ScVO2(SeO3)2 (P2_1/c, No. 14) was studied in r²SCAN, where its electron effective mass at 3° from the c axis equals 18 m_0 and its electron m* (∥ b) equals 32 m_0.